When the fluorine-on-oxygen substitutional defect in InGaZnO4 (amorphous, low density, 4.75 g/cm³) (mean of the values at the individual sites) is calculated with r²SCAN (remark: a learned potential made the glass; not checked against measurements), the Fermi level, counted upwards from the conduction band minimum, at which the ion takes two electrons and parts into a neutral O vacancy and a distant ion (charge +1) is 0.45 eV.

When F on O's site in amorphous In-Ga-Zn oxide (In:Ga:Zn = 10:1:1) (at an O site originally bonded to In at 2.01 Å, In at 2.12 Å, In at 2.14 Å) is calculated with HSE (remark: a learned potential made the glass; not checked against measurements; one site in one model), the Fermi level, counted upwards from the conduction band minimum, at which the ion takes two electrons and parts into a neutral O vacancy and a distant ion (charge +1) is 0.59 eV.